Calculated properties

Sb4Te (space group C2/m), (100) surface by r2SCAN+D4 → γ_surf 0.14 J/m^2
GaSiAs (space group Cmc21, #36), (110)-oriented surface by r2SCAN+rVV10 → γ_surf 0.90 J/m^2
Dy3Rh4Ge13 (dysprosium rhodium germanide) (space group Pm-3n, #223), (211)-oriented surface by r2SCAN → γ_surf 1.03 J/m^2
BaCuGe (space group C2/m), (010) surface by r2SCAN → γ_surf 0.65 J/m^2
TaPd3 intermetallic (space group Pmmn, #59), (001)-oriented surface by r2SCAN → γ_surf 1.81 J/m^2
ZnGa2GeP4 (space group I-42m, #121), (103)-oriented surface by r2SCAN → γ_surf 0.98 J/m^2
Cd4ZnSe5 (cadmium zinc selenide) (space group R3m, #160), (11-20)-oriented surface by r2SCAN+rVV10 → γ_surf 0.45 J/m^2
skutterudite Sn3Ir2Te3, (0001)-oriented surface by r2SCAN+rVV10 → γ_surf 1.16 J/m^2
Cd16Zn15InPTe31 (space group Cm, #8), (010)-oriented surface by r2SCAN → γ_surf 0.28 J/m^2
ZnPSe2S (space group C2/m, #12), (011)-oriented surface by r2SCAN → γ_surf 0.11 J/m^2
InVO4 (space group Cmcm), (112) surface by r2SCAN → γ_surf 0.81 J/m^2
zircon-type ZrSiO4, (310)-oriented surface by r2SCAN → γ_surf 1.30 J/m^2
Ba3HfSn2O9 (barium hafnium tin oxide) (space group P4/mmm, #123), (001)-oriented surface by r2SCAN → γ_surf 1.21 J/m^2
K2BiInS4 (potassium bismuth indium sulfide) (space group P2/c, #13), (011)-oriented surface by r2SCAN+rVV10 → γ_surf 0.44 J/m^2
Rb2Cu2TeS (space group P21/m, #11), (100)-oriented surface by r2SCAN → γ_surf 0.13 J/m^2
Gd2Ge2O7 (space group Fd-3m), (331) surface by r2SCAN (remark: may be polar) → γ_surf 1.46 J/m^2
TiRe (space group Pm-3m), (210) surface by r2SCAN → γ_surf 3.06 J/m^2
CuHgSiPS2 (space group C2/m, #12), (310)-oriented surface by r2SCAN (remark: perhaps lowered by a distortion) → γ_surf 0.16 J/m^2
Li3Ti3V5Co8Si8 (space group R3m, #160), (0001)-oriented surface, no spin by r2SCAN (remark: may be polar) → γ_surf 1.89 J/m^2
LuZr2Pt3Sn2Bi (space group Imm2), (101) surface by r2SCAN (remark: may be polar) → γ_surf 1.56 J/m^2
Ba2PbCeO6 (barium lead cerium oxide) (space group P21/c, #14), (11-2)-oriented surface by r2SCAN → γ_surf 0.90 J/m^2
NaAgSnTe2 (sodium silver tin telluride) (space group Pnma, #62), (211)-oriented surface by r2SCAN+rVV10 → γ_surf 0.43 J/m^2
TiB2 (titanium diboride) (space group I41/amd, #141), (101)-oriented surface by r2SCAN → γ_surf 3.87 J/m^2
Rh2FeGa intermetallic (space group Fm-3m, #225), (211)-oriented surface by r2SCAN → γ_surf 2.09 J/m^2